Compound; Space group; Case; Method; Remark; Result
Ba2CaBi2; P-3m1; -; PBEsol; -; average volume per atom 41 Å3/atom
ScAuF₄; P4/mmm; -; PBEsol; -; average volume per atom 13 Å3/atom
Sr₄SeSBr₄; C2/m; -; r2SCAN+D3(BJ); -; heat of formation -2.5 eV/atom
Pd4CuAuSn4; C2/m; -; rev-vdW-DF2; -; mean density of states in a window of roughly ±0.4 eV centred on E_F 0.301 states/eV per atom
Ti₂Si₃C₅; P3m1; -; MACE-MPA-0 (machine-learned potential); -; lowest zone-centre optic mode frequency (negative when imaginary) 100.5 1/cm
CaAg₄Zn₂; I4/mmm; -; r²SCAN; -; mean density of states in a window of roughly ±0.2 eV centred on E_F 0.340 states/eV per atom
Ba₂CN₂BrI; Cm; at a pressure of 6 GPa; PBEsol; -; average volume per atom 24 Å3/atom
In2Ga2P3As; R3m; -; LDA; -; theoretical electronic band gap 0.3 eV
MoZn3; P4/mmm; on the lattice of TaZn3; LDA; -; "mean density of states in a window of roughly ±0.2 eV centred on E_F 0.759 states/eV per atom; ⟨v_F⟩ 3.622 10⁵ m/s"
Mg₃ZnO₄; P-6m2; uniaxial strain ∥ [11-20]: +1%; PBEsol; -; "strain energy E_s 0.294 meV/atom; σ_uniaxial (tensile > 0) 0.914 GPa"
LaNi₂Si; Pmmn; -; r²SCAN; -; mean density of states in a window of roughly ±0.2 eV centred on E_F 0.856 states/eV per atom
TiRhCu; C2/c; -; HSE06; -; bulk modulus 188 GPa
Y2CuIn; Fm-3m; -; LDA; -; average volume per atom 22 Å3/atom
InAlGa₂PSb₃; Cm; -; PET-OMat-S (machine-learned potential); -; bulk modulus 48 GPa
MAX-phase V₂CGe; -; -; SCAN; doubtful: it includes the strain energy of another functional's geometry; heat of formation -0.6 eV/atom
CsMgAgS2; Cmme; -; PBEsol; without LO-TO splitting; highest Γ-point phonon frequency 382 1/cm
ZrS; P4/nmm; -; WC; -; mean density of states in a window of roughly ±0.2 eV centred on E_F 0.666 states/eV per atom
Mg₂SeTe; R-3m; -; HSE06; -; theoretical electronic band gap 1.1 eV
ScIrGa; P-6m2; -; HSE06; -; average volume per atom 17 Å3/atom
BaMn₂Sb₂; Fmmm; -; PBEsol; doubtful; b lattice parameter 6.304 angstrom
Ba₂PdCuP₂; P-6m2; -; PET-OMat-S (machine-learned potential); -; "single-crystal elastic constant C44 27.56 GPa; Hill-averaged Poisson ratio 0.285; polycrystalline P-wave velocity 4.156 km/s; aggregate shear-wave velocity V_S 2.280 km/s; Debye temperature from elastic constants 261.2 K"
LaAuPb; P6₃mc; -; r²SCAN; -; "single-crystal elastic constant C44 42.11 GPa; Hill-averaged Poisson ratio 0.289; polycrystalline P-wave velocity 3.201 km/s; aggregate shear-wave velocity V_S 1.745 km/s; Debye temperature from elastic constants 192.3 K"
Ti2GaAl; Fm-3m; -; MS-B86bl; -; average volume per atom 16 Å3/atom
Cd₂AlNO₂; Cmc2₁; -; r²SCAN; -; lowest zone-centre optic mode frequency (negative when imaginary) 72.61 1/cm